Relaxed structures from a DFT study of a free-standing (001) film of 6 cation layers cut from monoclinic (P21/c) Hf0.5Zr0.5O2; Hf and Zr in alternate planes, 2×1 cell, bare, doped with 1 La for Hf and 1 F for O per 53 Å² cell

They can include metastable forms, forms that only their symmetry keeps from distorting, and reference structures, such as a clean host or a free molecule. Many lattices were held, and may come from another functional. Learned potentials proposed many of the starting structures, and made any amorphous part.

A film (1 F, 11 Hf, 1 La, 47 O and 12 Zr atoms), relaxed in r2SCAN+rVV10:
72
Lattice="10.2174 0 0 0 5.2076 0 0 0 29.4" pbc="T T F"
O 9.208 1.464 6.982
O 6.865 4.329 7.028
O 4.002 4.4 7.072
O 1.071 4.081 7.208
Hf 8.023 0.349 8.029
Zr 5.467 3.387 7.976
Zr 0.096 2.673 8.114
Hf 2.543 4.848 8.315
O 6.681 1.743 8.587
O 1.632 1.478 8.651
O 8.936 3.974 9.13
O 3.868 3.588 9.449
O 3.829 0.937 9.588
O 9.087 1.342 9.654
O 6.326 4.065 9.767
O 1.25 3.827 9.865
Hf 7.574 2.494 10.448
Hf 2.602 2.299 10.497
Zr 9.946 4.994 10.84
Zr 4.795 4.968 10.912
O 6.348 1.162 11.317
O 1.245 1.062 11.362
O 8.359 3.908 11.785
O 3.232 3.852 11.932
O 3.663 1.294 12.178
O 8.764 1.323 12.174
O 5.699 4.139 12.647
O 0.529 4.168 12.64
Hf 2.121 0.2 13.132
Hf 7.252 0.244 13.099
Zr 4.365 2.816 13.533
Zr 9.486 2.8 13.494
O 5.978 1.571 13.949
O 0.877 1.576 13.962
O 7.924 3.932 14.44
O 2.792 3.93 14.522
O 3.238 1.275 14.788
O 8.345 1.276 14.781
O 0.08 3.579 15.333
O 5.185 3.596 15.346
Hf 6.811 2.382 15.735
Hf 1.703 2.377 15.768
Zr 9.06 4.978 16.132
Zr 3.927 4.988 16.168
O 0.466 0.99 16.576
O 5.55 1.016 16.575
O 2.375 3.882 17.143
O 7.499 3.867 17.064
O 2.824 1.347 17.434
O 7.896 1.312 17.418
O 9.894 4.183 17.955
O 4.739 4.255 18.019
Hf 1.302 0.209 18.408
Hf 6.319 0.279 18.388
Zr 8.655 2.804 18.706
Zr 3.478 2.837 18.858
O 10.147 1.473 19.193
O 5.165 1.663 19.279
O 7.135 4.007 19.635
O 1.919 3.924 19.754
O 2.363 1.299 20.054
O 7.526 1.369 20.184
O 9.478 3.573 20.575
O 4.42 3.693 20.68
Zr 0.803 2.348 21.036
Hf 6.096 2.702 20.987
Zr 8.404 5.053 21.287
La 3.007 4.984 21.791
O 10.029 0.831 21.971
F 5.213 1.294 22.164
O 7.118 3.889 22.254
O 1.954 3.124 22.418

A film (1 F, 11 Hf, 1 La, 47 O and 12 Zr atoms), relaxed in r2SCAN+rVV10:
72
Lattice="10.2174 0 0 0 5.2076 0 0 0 29.4" pbc="T T F"
O 9.196 1.448 7.004
O 6.862 4.317 7.041
O 3.997 4.387 7.086
O 1.067 4.06 7.22
Zr 5.462 3.376 7.989
Hf 8.011 0.336 8.054
Zr 0.088 2.659 8.131
Hf 2.536 4.832 8.329
O 6.669 1.731 8.612
O 1.619 1.458 8.671
O 8.932 3.963 9.148
O 3.865 3.571 9.462
O 3.82 0.92 9.6
O 9.075 1.331 9.678
O 6.326 4.064 9.777
O 1.248 3.815 9.876
Hf 2.596 2.284 10.512
Hf 7.562 2.482 10.47
Zr 4.79 4.955 10.925
Zr 9.942 4.978 10.856
O 6.334 1.157 11.349
O 1.235 1.051 11.386
O 8.358 3.892 11.804
O 3.234 3.837 11.942
O 3.656 1.276 12.19
O 8.752 1.304 12.197
O 0.536 4.132 12.638
O 5.708 4.108 12.645
Hf 2.118 0.177 13.143
Hf 7.243 0.228 13.125
Zr 4.371 2.797 13.544
Zr 9.478 2.787 13.507
O 0.849 1.527 13.996
O 5.961 1.531 14.002
O 2.801 3.905 14.523
O 7.925 3.912 14.459
O 3.23 1.252 14.791
O 8.332 1.263 14.802
O 0.099 3.602 15.319
O 5.207 3.609 15.335
Hf 1.688 2.356 15.764
Hf 6.811 2.373 15.774
Zr 3.933 4.97 16.178
Zr 9.067 4.97 16.15
O 5.521 1.048 16.656
O 0.396 1.053 16.652
O 2.377 3.857 17.117
O 7.5 3.899 17.087
O 2.782 1.306 17.402
O 7.907 1.326 17.426
O 4.797 4.14 17.987
O 9.926 4.129 17.964
Hf 1.251 0.228 18.445
Hf 6.402 0.183 18.375
Zr 3.446 2.815 18.772
Zr 8.711 2.761 18.817
O 4.932 1.295 19.399
O 10.108 1.375 19.404
O 7.052 3.851 19.646
O 2.173 4.118 19.727
O 2.392 1.429 19.987
O 7.441 1.234 20.064
O 9.461 3.634 20.621
O 4.397 3.511 20.71
Zr 3.766 0.19 20.927
Hf 6.077 2.47 21.067
Zr 8.166 4.919 21.384
La 0.746 2.17 21.527
O 5.247 0.931 22.01
O 9.43 0.814 22.35
O 7.077 3.571 22.341
F 2.362 0.329 22.396

A film (1 F, 11 Hf, 1 La, 47 O and 12 Zr atoms), relaxed in r2SCAN+rVV10:
72
Lattice="10.2174 0 0 0 5.2076 0 0 0 29.4" pbc="T T F"
O 9.211 1.454 7.003
O 6.871 4.321 7.046
O 4.006 4.39 7.089
O 1.073 4.073 7.227
Zr 5.472 3.378 7.993
Hf 8.026 0.339 8.052
Zr 0.1 2.665 8.133
Hf 2.547 4.84 8.331
O 6.685 1.736 8.609
O 1.64 1.472 8.663
O 8.939 3.964 9.152
O 3.874 3.581 9.465
O 3.836 0.929 9.6
O 9.091 1.333 9.676
O 6.333 4.061 9.782
O 1.253 3.816 9.885
Hf 2.609 2.291 10.511
Hf 7.579 2.488 10.468
Zr 4.8 4.961 10.927
Zr 9.95 4.986 10.862
O 6.352 1.156 11.339
O 1.255 1.046 11.371
O 8.361 3.902 11.807
O 3.235 3.847 11.946
O 3.67 1.288 12.19
O 8.767 1.32 12.195
O 5.706 4.124 12.658
O 0.521 4.178 12.678
Hf 2.129 0.195 13.147
Hf 7.255 0.235 13.117
Zr 4.37 2.807 13.546
Zr 9.485 2.793 13.52
O 5.971 1.547 13.98
O 0.899 1.597 13.956
O 2.795 3.918 14.53
O 7.921 3.924 14.465
O 3.248 1.261 14.801
O 8.346 1.263 14.794
O 0.057 3.541 15.392
O 5.192 3.595 15.355
Hf 1.714 2.378 15.772
Hf 6.808 2.365 15.76
Zr 3.947 4.983 16.185
Zr 9.038 4.969 16.158
O 0.492 0.942 16.54
O 5.536 1.035 16.636
O 2.387 3.881 17.135
O 7.48 3.857 17.093
O 2.826 1.344 17.445
O 7.904 1.309 17.411
O 4.768 4.212 18.037
O 9.835 4.258 18.044
Hf 1.278 0.213 18.364
Hf 6.354 0.272 18.46
Zr 8.587 2.803 18.749
Zr 3.565 2.791 18.838
O 0.027 1.59 19.154
O 5.098 1.561 19.37
O 1.91 3.901 19.71
O 7.158 4.024 19.696
O 2.373 1.241 20.111
O 7.584 1.349 20.064
O 9.389 3.412 20.713
O 4.286 3.731 20.71
Hf 0.833 2.369 21.008
Zr 8.525 5.124 21.214
La 6.071 2.603 21.45
Zr 2.865 4.861 21.407
O 0.017 0.822 21.912
F 4.185 0.946 22.334
O 1.838 3.502 22.334
O 7.156 4.544 22.397

A film (1 F, 11 Hf, 1 La, 47 O and 12 Zr atoms), relaxed in r2SCAN+rVV10:
72
Lattice="10.2174 0 0 0 5.2076 0 0 0 29.4" pbc="T T F"
O 9.155 1.583 6.977
O 6.825 4.453 7.005
O 3.963 4.553 7.071
O 1.045 4.175 7.196
Hf 7.962 0.476 8.026
Zr 5.422 3.522 7.958
Zr 0.039 2.795 8.109
Hf 2.493 4.968 8.315
O 6.619 1.873 8.586
O 1.544 1.575 8.69
O 8.896 4.11 9.11
O 3.817 3.696 9.438
O 3.757 1.053 9.597
O 9.021 1.476 9.648
O 6.283 4.213 9.738
O 1.209 3.962 9.859
Hf 7.511 2.622 10.447
Hf 2.541 2.42 10.506
Zr 9.906 5.128 10.823
Zr 4.741 5.082 10.903
O 6.276 1.296 11.322
O 1.163 1.23 11.424
O 8.328 4.047 11.755
O 3.193 3.966 11.923
O 3.594 1.394 12.19
O 8.698 1.461 12.151
O 5.688 4.203 12.588
O 0.511 4.252 12.596
Hf 7.212 0.351 13.076
Hf 2.052 0.317 13.154
Zr 4.331 2.924 13.508
Zr 9.447 2.924 13.484
O 5.887 1.605 13.983
O 0.75 1.594 14.096
O 7.918 4.061 14.4
O 2.77 4.027 14.491
O 8.301 1.426 14.721
O 3.158 1.388 14.812
O 5.182 3.747 15.263
O 0.113 3.806 15.271
Hf 6.746 2.459 15.717
Hf 1.65 2.534 15.8
Zr 3.889 5.072 16.139
Zr 9.074 5.175 16.107
O 5.406 1.175 16.67
O 0.305 1.47 16.897
O 7.527 3.971 16.976
O 2.334 4.043 17.093
O 7.777 1.32 17.209
O 2.792 1.415 17.477
O 4.812 4.083 17.881
O 9.951 4.517 17.908
Zr 6.41 0.134 18.26
Hf 1.364 0.288 18.493
La 8.9 2.712 18.701
Zr 3.692 2.727 18.871
O 5.044 1.22 19.392
F 6.906 3.555 19.692
O 2.167 3.972 19.689
O 0.078 1.286 19.831
O 7.544 0.859 19.863
O 2.523 1.387 20.236
O 4.62 3.442 20.693
O 9.683 3.793 20.987
Hf 6.099 1.933 21.075
Hf 1.161 2.711 21.301
Zr 3.476 4.996 21.302
Zr 9.111 0.517 21.43
O 4.863 0.871 22.145
O 7.651 1.589 22.262
O 0.384 1.311 22.423
O 2.276 3.913 22.39

A film (1 F, 11 Hf, 1 La, 47 O and 12 Zr atoms), relaxed in r2SCAN+rVV10:
72
Lattice="10.2174 0 0 0 5.2076 0 0 0 29.5" pbc="T T F"
O 9.217 1.52 7.001
O 6.883 4.393 7.027
O 4.019 4.479 7.087
O 1.096 4.127 7.22
Hf 8.027 0.411 8.048
Zr 5.482 3.457 7.978
Zr 0.106 2.732 8.129
Hf 2.555 4.908 8.332
O 6.686 1.812 8.603
O 1.627 1.527 8.684
O 8.955 4.041 9.135
O 3.884 3.643 9.459
O 3.831 0.997 9.607
O 9.088 1.409 9.673
O 6.347 4.151 9.758
O 1.268 3.893 9.88
Hf 2.613 2.362 10.52
Hf 7.577 2.563 10.461
Zr 9.965 5.061 10.848
Zr 4.808 5.028 10.919
O 6.347 1.236 11.337
O 1.251 1.137 11.4
O 8.386 3.977 11.78
O 3.253 3.913 11.946
O 3.672 1.348 12.204
O 8.768 1.391 12.189
O 0.557 4.216 12.644
O 5.742 4.161 12.616
Hf 7.264 0.299 13.105
Hf 2.133 0.259 13.157
Zr 4.402 2.875 13.541
Zr 9.496 2.869 13.502
O 0.862 1.604 14.013
O 5.963 1.578 13.998
O 7.972 4.013 14.422
O 2.835 3.984 14.533
O 3.239 1.338 14.828
O 8.342 1.35 14.784
O 0.13 3.675 15.335
O 5.262 3.704 15.303
Hf 6.798 2.381 15.794
Hf 1.712 2.452 15.775
Zr 9.08 5.068 16.11
Zr 3.979 5.034 16.175
O 0.472 1.123 16.669
O 5.496 1.128 16.675
O 7.64 3.847 17.022
O 2.326 3.959 17.149
O 8.047 1.343 17.401
O 2.824 1.382 17.542
O 4.721 4.038 17.89
O 9.887 4.336 18.023
Hf 1.267 0.298 18.459
La 6.468 0.053 18.666
Zr 8.784 2.804 18.671
Zr 3.428 2.908 18.824
O 0.025 1.614 19.4
F 4.855 1.504 19.549
O 7.077 3.138 19.64
O 2.03 4.041 19.743
O 2.357 1.375 20.302
O 4.57 3.79 20.629
O 9.556 3.806 20.701
O 7.297 0.861 20.902
Hf 0.865 2.547 21.211
Hf 6.024 2.472 21.359
Zr 3.277 5.082 21.447
Zr 8.569 5.003 21.895
O 4.646 1.17 22.164
O 10.031 1.206 22.257
O 1.999 3.801 22.33
O 7.191 3.594 22.499

A film (1 F, 11 Hf, 1 La, 47 O and 12 Zr atoms), relaxed in r2SCAN+rVV10:
72
Lattice="10.2174 0 0 0 5.2076 0 0 0 29.4" pbc="T T F"
O 6.713 4.398 6.984
O 3.784 4.507 7.068
O 8.96 1.377 7.225
O 0.908 3.893 7.313
Zr 5.276 3.454 7.848
Hf 7.701 0.321 8.272
Zr 10.063 2.595 8.295
Hf 2.327 4.789 8.367
O 6.404 1.843 8.661
O 1.312 1.324 8.861
O 8.747 3.96 9.255
O 3.703 3.524 9.427
O 3.603 0.898 9.605
O 6.168 4.283 9.553
O 8.742 1.306 9.974
O 1.097 3.759 9.972
Hf 7.159 2.641 10.533
Hf 2.457 2.26 10.584
Zr 9.854 4.911 10.931
Zr 4.65 4.966 10.867
O 6.233 1.056 11.336
O 1.16 1.018 11.523
O 8.459 3.592 11.885
O 3.148 3.838 11.98
O 5.705 3.572 12.095
O 3.626 1.227 12.254
F 8.982 1.036 12.53
O 0.547 4.097 12.748
Hf 2.107 0.115 13.234
La 7.001 5.15 13.365
Zr 4.369 2.747 13.562
Zr 9.624 2.735 13.711
O 0.953 1.497 14.178
O 5.99 1.765 14.189
O 2.935 3.915 14.601
O 8.202 3.778 14.756
O 3.351 1.298 14.911
O 8.423 1.269 15.088
O 5.464 3.958 15.144
O 0.329 3.656 15.438
Hf 1.847 2.39 15.927
Hf 6.933 2.446 15.925
Zr 4.107 5.029 16.252
Zr 9.227 4.99 16.311
O 0.591 1.051 16.785
O 5.64 1.133 16.786
O 2.585 3.891 17.213
O 7.642 3.935 17.262
O 2.956 1.331 17.612
O 8.032 1.359 17.675
O 4.997 4.156 17.995
O 10.057 4.21 18.127
Hf 1.41 0.258 18.585
Hf 6.513 0.253 18.57
Zr 3.708 2.848 18.892
Zr 8.785 2.85 18.947
O 0.175 1.618 19.422
O 5.267 1.586 19.433
O 2.226 3.983 19.795
O 7.316 4.014 19.839
O 2.514 1.311 20.361
O 7.624 1.338 20.408
O 4.642 3.742 20.683
O 9.722 3.711 20.762
Hf 0.968 2.435 21.273
Hf 6.068 2.448 21.28
Zr 3.373 5.002 21.508
Zr 8.463 5.003 21.543
O 4.886 1.096 22.146
O 10.02 1.076 22.144
O 2.15 3.699 22.383
O 7.219 3.712 22.416

A film (1 F, 11 Hf, 1 La, 47 O and 12 Zr atoms), relaxed in r2SCAN+rVV10:
72
Lattice="10.2174 0 0 0 5.2076 0 0 0 29.5" pbc="T T F"
O 6.614 4.549 7.01
O 3.66 4.604 7.126
O 8.851 1.545 7.244
O 0.769 4.044 7.358
Zr 5.186 3.602 7.878
Hf 7.605 0.486 8.296
Zr 9.956 2.733 8.355
Hf 2.199 4.888 8.435
O 6.299 1.994 8.717
O 1.215 1.44 8.897
O 8.603 4.094 9.316
O 3.62 3.596 9.476
O 6.068 4.46 9.588
O 3.51 0.956 9.692
O 8.648 1.468 9.954
O 1.017 3.85 10.002
Hf 7.165 2.878 10.516
Hf 2.328 2.334 10.607
Zr 4.479 4.917 10.931
Zr 9.738 5.106 11.096
F 6.204 1.132 11.325
O 1.199 1.032 11.612
O 8.405 3.702 11.9
O 3.104 3.742 12.039
O 5.699 3.585 12.054
O 3.705 1.097 12.386
O 8.893 1.097 12.543
O 0.525 4.067 12.791
Hf 2.072 0.062 13.329
La 7.06 5.141 13.448
Zr 9.593 2.625 13.708
Zr 4.375 2.703 13.654
O 6.045 1.794 14.191
O 0.974 1.464 14.259
O 2.95 3.911 14.666
O 8.213 3.729 14.796
O 3.384 1.315 15.009
O 8.426 1.227 15.19
O 5.46 3.924 15.217
O 0.349 3.634 15.509
Hf 1.844 2.378 16.011
Hf 6.958 2.435 15.998
Zr 4.118 5.013 16.329
Zr 9.265 4.945 16.37
O 5.663 1.107 16.829
O 0.606 1.031 16.868
O 2.601 3.873 17.289
O 7.663 3.919 17.321
O 2.97 1.311 17.699
O 8.04 1.353 17.762
O 5.014 4.141 18.064
O 10.076 4.186 18.205
Hf 6.533 0.237 18.637
Hf 1.423 0.241 18.668
Zr 3.724 2.832 18.967
Zr 8.802 2.83 19.027
O 0.19 1.598 19.507
O 5.291 1.574 19.496
O 2.244 3.967 19.874
O 7.335 4.004 19.907
O 2.532 1.296 20.442
O 7.645 1.327 20.491
O 4.66 3.727 20.754
O 9.741 3.697 20.843
Hf 0.987 2.421 21.355
Hf 6.088 2.436 21.353
Zr 3.393 4.986 21.583
Zr 8.484 4.991 21.621
O 4.906 1.082 22.215
O 10.038 1.062 22.227
O 2.171 3.685 22.462
O 7.235 3.701 22.49

A film (1 F, 11 Hf, 1 La, 47 O and 12 Zr atoms), relaxed in r2SCAN+rVV10:
72
Lattice="10.2174 0 0 0 5.2076 0 0 0 29.5" pbc="T T F"
O 6.664 4.394 7.022
O 3.736 4.492 7.133
O 8.927 1.425 7.223
O 0.854 3.954 7.342
Zr 5.236 3.457 7.91
Hf 7.687 0.342 8.257
Zr 10.024 2.642 8.319
Hf 2.276 4.804 8.429
O 6.355 1.824 8.688
O 1.298 1.375 8.878
O 8.719 4.013 9.273
O 3.68 3.527 9.495
O 6.143 4.259 9.629
O 3.564 0.891 9.679
O 8.712 1.362 9.931
O 1.067 3.786 10.001
Hf 2.391 2.275 10.595
Hf 7.146 2.602 10.555
Zr 4.626 4.96 10.922
Zr 9.743 4.987 11.011
O 6.172 1.064 11.391
O 1.153 0.999 11.558
O 8.385 3.611 11.886
O 3.105 3.8 12.041
O 5.644 3.572 12.227
O 3.598 1.198 12.351
O 8.921 1.029 12.532
O 0.51 4.016 12.761
Hf 2.011 0.075 13.238
La 7.095 5.103 13.351
Zr 4.242 2.792 13.572
Zr 9.57 2.587 13.652
F 5.967 1.728 14.218
O 0.963 1.459 14.258
O 2.9 3.958 14.646
O 8.177 3.67 14.776
O 3.41 1.357 15.017
O 8.348 1.199 15.177
O 5.428 3.836 15.219
O 0.325 3.633 15.493
Hf 1.836 2.382 15.989
Hf 6.981 2.471 16.064
Zr 4.108 5.012 16.29
Zr 9.274 4.95 16.329
O 5.671 1.091 16.782
O 0.583 1.05 16.859
O 2.593 3.884 17.271
O 7.667 3.955 17.316
O 2.957 1.321 17.69
O 8.01 1.408 17.763
O 5.008 4.153 18.047
O 10.066 4.209 18.191
Hf 6.511 0.257 18.623
Hf 1.411 0.262 18.655
Zr 3.704 2.854 18.947
Zr 8.804 2.862 19.033
O 0.18 1.618 19.504
O 5.281 1.6 19.474
O 2.229 3.988 19.861
O 7.328 4.035 19.897
O 2.522 1.319 20.434
O 7.635 1.357 20.492
O 4.65 3.754 20.733
O 9.735 3.724 20.842
Hf 6.076 2.464 21.339
Hf 0.981 2.444 21.35
Zr 3.385 5.01 21.569
Zr 8.472 5.021 21.616
O 4.896 1.109 22.2
O 10.029 1.089 22.223
O 2.166 3.708 22.453
O 7.218 3.731 22.478
